{"formula": "TaWS4", "case": "nanosheet", "xc": "optB88-vdW", "calculated energy band gap [eV]": 0.0}
{"formula": "iron hemiboride (Fe2B)", "sg": "I4/mcm, No. 140", "case": "(101) surface, film thickness 8.0 Å", "xc": "r²SCAN", "calculated energy band gap [eV]": 0.0, "lab value": "bulk Fe2B (I4/mcm): band gap = 0 eV (a metal, no gap)"}